Simulation summary

dried amorphous SiO2, with strained, exposed Si and 1.4 free OH per nm², surface Si atom (bonded to 4 O, and to N of the adsorbate; 1.0 Å below the adsorbate-free surface's top heavy atom) beside intact adsorbed Zr(NMe2)4, coverage 0.69 per nm²; r2SCAN+rVV10 (remark: one small patch, and a learned potential made the glass; the surface is metastable, as it has a lower form); shortest Si-O bond distance 1.67 Å; Si-O bond length (max) 1.79 Å; Si–N bond length to the adsorbate 1.87 Å